[r2SCAN+SOC] orthorhombic C2O2Cl2 (space group Pbca): spin-splitting energy ΔE (VB) = 0.00 meV, α (VB spin splitting) = 0.00 eV Å, SOC-induced conduction-band spin splitting = 0.00 meV, spin-splitting strength α in the conduction band = 0.00 eV Å